Crystal; Space group; Method; Result
Hg3ZnSeTe3; R3m, No. 160; r²SCAN+D3(BJ)-ATM; ΔHf -0.27 eV atom⁻¹
SbAsO4; I41/a, No. 88; HSE06; lowest zone-center optical phonon frequency (negative if imaginary) -101.0 1/cm
MgCd2ZnSe4; R3m, No. 160; SevenNet-0 (machine-learned potential); lowest zone-center optical phonon frequency (negative if imaginary) 30.86 1/cm
N2S3O2; C2/c, No. 15; rVV10; lowest zone-center optical phonon frequency (negative if imaginary) 38.08 1/cm